Computed values

[r²SCAN+rVV10] Ta3N5 glass, reaction Ta-N + CH3OH → Ta-OCH3 + H-N of one molecule with one Ta-N bond, at one 2.2 Å bond picked as typical, with the attacked Ta bonded to 6 N, and the leaving N to 4 Ta at angles of 97°, 112° and 122° to the bond, in the product (remark: a learned potential made the glass; other bonds change too; the molecule splits at another bond first): Ta(attacked)–N(leaving) distance = 3.46 Å, Ta–O_mol distance at the attacked Ta = 2.08 Å, O(molecule)–H(transferred) distance = 3.08 Å, distance between the leaving N and the transferred H = 1.03 Å